Computed values

* YbMgGa4 (P-6m2, hexagonal): r²SCAN a-axis resistivity at 300 K 19 micro-ohm cm, resistivity ρ_c at T = 300 K 42 micro-ohm cm